Simulation summary

[r²SCAN on r²SCAN+rVV10 geometries] clean a-Al2O3 slab, Ti atom (bonded to 4 Cl, and to 2 O of the surface) of intact adsorbed TiCl4, coverage = 0.90/nm2 (remark: one small patch, and a learned potential made the glass; at best metastable, as a reacted form is lower): atoms-in-molecules (AIM) charge on Ti in the ground state = 2.12 e
[r²SCAN] interstitial Ti in amorphous HfAl2O5, for q = +4, averaged over cells with only the lowest-energy site of each counted (remark: a learned potential made the glass): Bader partial charge of titanium = 2.29 e, net spin magnetization = 0.0 Bohr magnetons
[r²SCAN on r²SCAN+rVV10 geometries] hydroxylated anatase TiO2 (001) facet with 4.7 singly coordinated OH groups per nm², surface Ti atom (bonded to 5 O, and to N of the adsorbate; 1.5 Å below the adsorbate-free surface's top heavy atom) beside intact adsorbed SiMe2(NMe2)2, coverage = 0.78/nm2 (remark: the real surface's full reconstruction is left out; at best metastable, as a reacted form is lower): atoms-in-molecules (AIM) charge on Ti in the ground state = 2.31 e
[r²SCAN on r²SCAN+rVV10 geometries] hydroxylated (-111) facet of m-HfO2 bearing 2.3 terminal and 2.3 bridging OH groups plus 2.3 adsorbed H2O per nm², Ti atom (in C9H21O3Ti; bonded to 3 O, and to 3 O of the surface) of the adsorbed product of the step O-H* + Ti(OiPr)4 → O-Ti(OiPr)3* + iPrOH, coverage = 0.76/nm2 (remark: the product may have lower forms): atoms-in-molecules (AIM) charge on Ti in the ground state = 2.29 e, atoms-in-molecules (AIM) charge on Ti with the core vacancy present and its charge counted = 2.06 e, ΔN_Bader of the adsorbate (core-hole state minus ground state, overestimates charge transfer) = 0.48